1. an O vacancy near the interface of HfO2/SiO2 on Si(001), 1.1 Å into the amorphous HfO2 from interface 2, the first interface of SiO2 with HfO2, total charge +1, reaction: H in the O vacancy → the vacancy + H on a nearby anion: DFT (r2SCAN) (remark: one path at one site in one model; the products have a lower arrangement; only H's modes are counted, with one too many at the saddle; not checked against measurements) zero-point vibrational energy (ZPVE) correction to the forward barrier height, with H 0.050 eV, zero-point correction to the forward migration or reaction barrier for ²H 0.036 eV, ZPVE correction to the reverse reaction barrier with H -0.080 eV, zero-point energy correction to the reverse barrier for deuterium -0.057 eV, zero-point vibrational energy (ZPVE) correction to the energy of reaction, with H 0.131 eV, reaction-energy shift from zero-point motion for ²H 0.092 eV
2. oxygen atom at a regular site near the amorphous HfO2/amorphous In2O3 interface, 2.4 Å into the amorphous In2O3 from interface 1, total charge +1, reaction: O-H → H on another O, sought towards the channel's middle: DFT (r2SCAN) (remark: one path at one site in one model; only H's modes are counted; not checked against measurements) zero-point vibrational energy (ZPVE) correction to the forward barrier height, with H -0.147 eV, zero-point correction to the forward migration or reaction barrier for ²H -0.104 eV, ZPVE correction to the reverse reaction barrier with H -0.141 eV, zero-point energy correction to the reverse barrier for deuterium -0.100 eV, zero-point vibrational energy (ZPVE) correction to the energy of reaction, with H -0.006 eV, reaction-energy shift from zero-point motion for ²H -0.004 eV
3. near-interface Si dangling bond with three O neighbours in SiO2/Si(001) (model 3), 3.6 Å into the amorphous SiO2 from interface 2, total charge 0, reaction: Si• + HF → Si-F + H: DFT (r2SCAN) (remark: one path at one site in one model; the released atom ends up bonded, not free; only H's modes are counted; not checked against measurements) zero-point vibrational energy (ZPVE) correction to the forward barrier height, with H -0.182 eV, zero-point correction to the forward migration or reaction barrier for ²H -0.129 eV, ZPVE correction to the reverse reaction barrier with H -0.120 eV, zero-point energy correction to the reverse barrier for deuterium -0.085 eV, zero-point vibrational energy (ZPVE) correction to the energy of reaction, with H -0.062 eV, reaction-energy shift from zero-point motion for ²H -0.044 eV
4. a Ge dangling bond (backed by two Ge and one O) near the interface of GeO2 on Ge(001), 0.9 Å into the Ge from interface 1, total charge 0, reaction: Ge-H + HF → Ge-F + H2: DFT (r2SCAN) (remark: one path at one site in one model; only H's modes are counted, with one too many at the saddle; not checked against measurements) zero-point vibrational energy (ZPVE) correction to the forward barrier height, with H -0.087 eV, zero-point correction to the forward migration or reaction barrier for ²H -0.061 eV, ZPVE correction to the reverse reaction barrier with H 0.027 eV, zero-point energy correction to the reverse barrier for deuterium 0.019 eV, zero-point vibrational energy (ZPVE) correction to the energy of reaction, with H -0.113 eV, reaction-energy shift from zero-point motion for ²H -0.080 eV
5. near-interface Si dangling bond with two C and one N back-bonds at nitrided SiO2 on 4H-SiC(11-20), 0.6 Å into the 4H-SiC from interface 1, total charge 0, reaction: Si• + NH3 → Si-NH2 + H: DFT (r2SCAN) (remark: one path at one site in one model; the bonds that change differ from those named; only H's modes are counted; not checked against measurements) zero-point vibrational energy (ZPVE) correction to the forward barrier height, with H -0.248 eV, zero-point correction to the forward migration or reaction barrier for ²H -0.175 eV, ZPVE correction to the reverse reaction barrier with H 0.015 eV, zero-point energy correction to the reverse barrier for deuterium 0.011 eV, zero-point vibrational energy (ZPVE) correction to the energy of reaction, with H -0.263 eV, reaction-energy shift from zero-point motion for ²H -0.186 eV
6. an O vacancy near the interface of amorphous SiO2 on amorphous InGaZnO4 (model 2), 0.5 Å into the amorphous InGaZnO4 from interface 2, total charge +2, reaction: H in the O vacancy + H on a nearby anion → the vacancy + H2: DFT (r2SCAN) (remark: one path at one site in one model; an end point may not be fully relaxed; more than one step, with one saddle converged; only H's modes are counted; not checked against measurements) zero-point vibrational energy (ZPVE) correction to the forward barrier height, with H -0.163 eV, zero-point correction to the forward migration or reaction barrier for ²H -0.116 eV, ZPVE correction to the reverse reaction barrier with H -0.001 eV, zero-point energy correction to the reverse barrier for deuterium -0.001 eV, zero-point vibrational energy (ZPVE) correction to the energy of reaction, with H -0.162 eV, reaction-energy shift from zero-point motion for ²H -0.115 eV
7. regular silicon-silicon bond near the interface of SiO2 on Si0.75Ge0.25(001) biaxially strained to match silicon, 1.6 Å into the Si0.75Ge0.25 from interface 1, total charge +1, reaction: Si-H-Si → Si-Si + H on a nearby anion: DFT (r2SCAN) (remark: one path at one site in one model; the products have a lower arrangement; only H's modes are counted; not checked against measurements) zero-point vibrational energy (ZPVE) correction to the forward barrier height, with H -0.085 eV, zero-point correction to the forward migration or reaction barrier for ²H -0.060 eV, ZPVE correction to the reverse reaction barrier with H -0.176 eV, zero-point energy correction to the reverse barrier for deuterium -0.124 eV, zero-point vibrational energy (ZPVE) correction to the energy of reaction, with H 0.091 eV, reaction-energy shift from zero-point motion for ²H 0.064 eV
8. oxygen atom at a regular site near the amorphous Al2O3/amorphous InGa3Zn2O8 interface, 0.3 Å into the amorphous InGa3Zn2O8 from interface 1, total charge +1, reaction: O-H → H on another O, sought towards the channel's middle: DFT (r2SCAN) (remark: one path at one site in one model; only H's modes are counted; not checked against measurements) zero-point vibrational energy (ZPVE) correction to the forward barrier height, with H -0.134 eV, zero-point correction to the forward migration or reaction barrier for ²H -0.095 eV, ZPVE correction to the reverse reaction barrier with H -0.132 eV, zero-point energy correction to the reverse barrier for deuterium -0.093 eV, zero-point vibrational energy (ZPVE) correction to the energy of reaction, with H -0.002 eV, reaction-energy shift from zero-point motion for ²H -0.002 eV
9. normally bonded O atom near the interface of amorphous Al2O3 on bixbyite In2O3(001), 0.0 Å into the amorphous Al2O3 from interface 2, total charge +1, reaction: O-H → H on another O, sought towards the channel's middle: DFT (r2SCAN) (remark: one path at one site in one model; the products have a lower arrangement; only H's modes are counted; not checked against measurements) zero-point vibrational energy (ZPVE) correction to the forward barrier height, with H -0.137 eV, zero-point correction to the forward migration or reaction barrier for ²H -0.097 eV, ZPVE correction to the reverse reaction barrier with H -0.137 eV, zero-point energy correction to the reverse barrier for deuterium -0.097 eV, zero-point vibrational energy (ZPVE) correction to the energy of reaction, with H 0.000 eV, reaction-energy shift from zero-point motion for ²H 0.000 eV
10. oxygen vacancy (V_O) close to the interface between amorphous Al2O3 and amorphous In3GaZn2O8, 2.1 Å into the amorphous Al2O3 from interface 2, total charge +2, reaction: H in the O vacancy + H on a nearby anion → the vacancy + H2: DFT (r2SCAN) (remark: one path at one site in one model; the reactants have a lower arrangement; only H's modes are counted; not checked against measurements) zero-point vibrational energy (ZPVE) correction to the forward barrier height, with H -0.080 eV, zero-point correction to the forward migration or reaction barrier for ²H -0.056 eV, ZPVE correction to the reverse reaction barrier with H 0.044 eV, zero-point energy correction to the reverse barrier for deuterium 0.031 eV, zero-point vibrational energy (ZPVE) correction to the energy of reaction, with H -0.123 eV, reaction-energy shift from zero-point motion for ²H -0.087 eV
11. oxygen vacancy (V_O) close to the interface between amorphous HfO2 and amorphous InGaZn4O7, 0.9 Å into the amorphous InGaZn4O7 from interface 2, total charge +2, reaction: H in the O vacancy + H on a nearby anion → the vacancy + H2: DFT (r2SCAN) (remark: one path at one site in one model; the H2 is bound to the site; an end point may not be fully relaxed; the end is hardly a minimum; more than one step, with one saddle converged; the path dips below its start; only H's modes are counted; not checked against measurements) zero-point vibrational energy (ZPVE) correction to the forward barrier height, with H -0.115 eV, zero-point correction to the forward migration or reaction barrier for ²H -0.081 eV, ZPVE correction to the reverse reaction barrier with H -0.005 eV, zero-point energy correction to the reverse barrier for deuterium -0.003 eV, zero-point vibrational energy (ZPVE) correction to the energy of reaction, with H -0.110 eV, reaction-energy shift from zero-point motion for ²H -0.078 eV